Task: estimate the PBE0 result for Ba$_{2}$SrIn$_{2}$As$_{4}$ in C2/m, No. 12.
Answer: volume 30.3 Å³ per atom